With DFT (LDA), we obtain for YZrCl2 in R3m a formation energy of -1.56 eV per atom.
With SevenNet-l3i5 (machine-learned potential), we obtain for BiSc2N3 in Immm a formation energy of -0.91 eV per atom.
Calculations on AgBiBa6N2 in P-6m2 with PET-OMAD-S (machine-learned potential) yield a formation energy of -0.56 eV per atom.
Calculations on CuPt-ordered GaAlAs2 with PET-OMat-S (machine-learned potential) yield a formation energy of -0.41 eV per atom.
With PBE+D3(BJ), we obtain for BaSrPb6 in Fm-3m a formation energy of -0.40 eV per atom.
Calculations on TaNb3P4 in C2 with PET-MAD-S 1.6 (machine-learned potential) yield a formation energy of -1.08 eV per atom.
Calculations on CsKZnS2O6 in R3m with DFT-PBEsol yield a formation energy of -1.62 eV per atom.
With PBE+D3(BJ), we obtain for Ga4Sb3Bi in Pmm2 (remark: doubtful: it includes the strain energy of another functional's geometry) a formation energy of -0.07 eV per atom.
With r²SCAN+rVV10, we obtain for a 2D sheet of rhombohedral Bi2Se3 (number of layers: 1) (remark: doubtful: it includes the strain energy of another functional's geometry) a formation energy of -0.39 eV per atom.
With DFT-PBEsol, we obtain for Y4Pt4SnGe3 in P-43m a formation energy of -0.94 eV per atom.
With DFT (LDA), we obtain for Pt7Au in Fm-3m a formation energy of 0.03 eV per atom.
Calculations on Zn2HfSnO6 in R3 with DFT-PBEsol yield a formation energy of -2.18 eV per atom.